compound, symmetry, case, theory, average nearest-neighbor distance [Å], extent of the slab's atomic coordinates along the surface normal [Å], separation of the closest pair of atoms [Å]
rhombohedral GeSiCSn, R3m, "(11-20)-oriented surface, slab thickness = 7.5 Å", DFT (PBEsol), 2.052, 6.771, 1.792
InGaN2, R3m, "(11-20) surface, 8.5 Å film", DFT (PBE), 1.978, 7.182, 1.875